| Formula | Symmetry | Functional | Excess of the least direct gap over the band gap by DD-r2SCANH [eV] |
|---|---|---|---|
| Cu2 Hg1 S3 Se1 Si1 | Cm, monoclinic | DD-r2SCANH with spin-orbit coupling | 0.00 |
| Ag2 I3 Rb1 | Cmcm, orthorhombic | DD-r2SCANH with spin-orbit coupling | 0.00 |
| PdSe6I2 | P-1 | DD-r2SCANH with spin-orbit coupling | 0.00 |
| Ba3 P6 Sn4 | P2₁/m, monoclinic | DD-r2SCANH with spin-orbit coupling | 0.00 |
| O8 P2 Sc1 Y1 | I4̄m2, tetragonal | DD-r2SCANH with spin-orbit coupling | 0.20 |
| Au1 Ba1 La1 S3 | Cmcm, orthorhombic | DD-r2SCANH with spin-orbit coupling | 0.16 |
| Ag1 Cu1 I2 | I4̄2d, tetragonal | DD-r2SCANH with spin-orbit coupling | 0.00 |
| Rb2 Sn1 Te5 | I4/mcm, tetragonal | DD-r2SCANH with spin-orbit coupling | 0.03 |
| Ag1 Al1 S1 Se1 | Cc, monoclinic | DD-r2SCANH with spin-orbit coupling | 0.00 |
| Bi1 In1 S3 | P2₁/m, monoclinic | DD-r2SCANH with spin-orbit coupling | 0.13 |
| Li(NH3)BH4 | Pnma | DD-r2SCANH | 0.09 |
| orthorhombic SrZrO₃ | Pnma, orthorhombic | DD-r2SCANH with spin-orbit coupling | 0.03 |
| O9 Sc4 Sr3 | R3, rhombohedral | DD-r2SCANH with spin-orbit coupling | 0.05 |
| Ga4 S7 Sn1 | Pmn2₁, orthorhombic | DD-r2SCANH with spin-orbit coupling | 0.16 |
| chalcopyrite AgInS₂ | - | DD-r2SCANH with spin-orbit coupling | 0.00 |
| Li1 N1 O3 | R3̄c, rhombohedral | DD-r2SCANH | 0.41 |
| zinc-blende BP | - | DD-r2SCANH | 2.28 |
| Bi1 Ga1 S3 | P2₁/m, monoclinic | DD-r2SCANH with spin-orbit coupling | 0.35 |
| Al2 S1 Se2 | Imm2, orthorhombic | DD-r2SCANH with spin-orbit coupling | 0.00 |
| ordered Mg₀.₂₅Zn₀.₇₅O | Cm, monoclinic | DD-r2SCANH with spin-orbit coupling | 0.00 |
| C2 Cl6 S7 | P1̄, triclinic | DD-r2SCANH | 0.10 |
| Ag2 Hg1 S3 Se1 Si1 | Cm, monoclinic | DD-r2SCANH with spin-orbit coupling | 0.19 |
| Au1 Cl1 | I4₁/amd, tetragonal | DD-r2SCANH with spin-orbit coupling | 0.00 |
| Ba1 Te2 Tl2 | R3̄m, rhombohedral | DD-r2SCANH with spin-orbit coupling | 0.00 |